| formula | theory | remark | segregation energy from the Mo lattice interior, most stable bulk site as reference (negative = stable segregation) [eV] |
|---|---|---|---|
| B diffusion along the Σ7 (321)[-111] symmetric tilt grain boundary in bcc Mo | RPBE | the same calculation in r2SCAN missed its lab check | -2.60 |